DFT results

Task: estimate the r2SCAN+rVV10 result for GaAlP2 in P-4m2.
Answer: mass density 3.25 g/cm³, energy relative to the most stable decomposition products 4 meV atom⁻¹ and cohesive energy 4.08 eV per atom